Computed values

When a surface W atom (bonded to 10 W, and to Mo of the adsorbate; level with the adsorbate-free surface's top heavy atom) beside reacted MoF6 (split into F4Mo (on W) and 2 × F (on W)) on adsorbate-free W (110) facet (θ = 0.88 nm⁻²) is calculated with PBEsol ΔSCF on r2SCAN+rVV10 geometries (remark: its lab check passed, but had no case like this; other products may be lower), the EB(W 4f7/2) (EF = 0, calibrated to one experimental line) is 31.05 eV and the W 4f7/2 relative binding energy (substrate line set to zero) is -0.34 eV.